Simulation summary

α-cristobalite SiO2(101) with 4.9 Cl per nm², etch step (*O)3SiCl + HF(g) + HF(g) → (*O)2SiClF + *OH + HF(g) (HF breaking the Si-O back bond, with a second HF as the proton's relay), 1.63 nm² cell
functional: transition-state theory on HSE06-D3(BJ)//r2SCAN+rVV10 with a CCSD(T) cluster correction
remark: r2SCAN+rVV10 missed its lab check on barriers; this method's largest rise lies between other states
log10 k (k in s⁻¹, reaction from the adsorbed state, 25 °C): -6.1
log10 k (k in s⁻¹, reaction from the adsorbed state, 250 °C): 1.5
log10 k (k in s⁻¹, reaction from the adsorbed state, 600 °C): 5.5